Simulation summary

Q: What does HSE give for La on Al's site in a stack of amorphous Al2O3 between TaN(001) electrodes with 4.8 more O per nm² (2.6 Å from the electrode's outer plane at interface 1, at a site bonded to 4 O, 8.0×10¹³ per cm²) (remark: one site in one model; includes a wider rearrangement of the stack; a hybrid's energy for a metal is a doubtful reference; not checked against measurements)?
A: The formation energy at the electrode's Fermi level (against double hcp La and fcc Al) is -1.02 eV.

Q: What does LAK give for interstitial O in a stack of orthorhombic Hf0.5Zr0.5O2 between TiN(111) electrodes with 5.6 more O per nm² (7.5 Å from the electrode's outer plane at interface 1, in the orthorhombic Hf0.5Zr0.5O2, 6.3×10¹³ per cm²) (remark: one site in one model; only one void was searched; not checked against measurements)?
A: The formation energy at the electrode's Fermi level (against O2 molecules) is -4.38 eV.

Q: What does r²SCAN give for the Al_N substitutional defect in the TiN(001)/m-HfO2(010)/TiN(001) heterostructure (2.4 Å from the electrode's outer plane at interface 1, at a site bonded to 5 Ti, 9.4×10¹³ per cm²) (remark: one site in one model; the defect moves or rebonds away from this site; not checked against measurements)?
A: The formation energy at the electrode's Fermi level (against fcc Al and N2 molecules) is 3.08 eV.

Task: estimate the GGA-PBEsol result for O interstitial in a Ti3AlC(001)/amorphous HfO2/Ti3AlC(001) stack (1.8 Å from the electrode's outer plane at interface 2, 7.2×10¹³ per cm²) (remark: one site in one model; not checked against measurements).
Answer: formation energy at the electrode's Fermi level (against O2 molecules) -5.17 eV